[r2SCAN] SrLaAlS4 (#11) (remark: elastically unstable): density = 3.66 g/cc
[r2SCAN] Ag4In2Ga5 (#71) (remark: elastically unstable): density = 7.90 g/cc
[r2SCAN] Na2Ba4W2O11 (#38): density = 6.35 g/cc
[r2SCAN] Ti4MnIn3 (#123): density = 6.97 g/cc
[r2SCAN] La2CoRhSi4 (Amm2): density = 6.16 g/cc
[r2SCAN+rVV10] K3GaTe3 (#14): density = 3.67 g/cc
[r2SCAN] La2Ir3AuAs4 (#115): density = 11.6 g/cc
[r2SCAN] BiO2 (dibismuth tetroxide) (#160): density = 9.52 g/cc